Simulation summary

RPBE on rescaled r²SCAN geometries predicts that the V_Si–P complex in Mo3Si in Pm-3n (P at a site neighboring 12 Mo) (remark: not checked against measurements) has a binding energy Eb between the vacancy and the P interstitial (zero-point vibrations omitted, positive if binding is favourable) of 7.89 eV and an Eb(P–vacancy) for interstitial P (positive = bound, incl. r²SCAN ZPE) of 7.92 eV.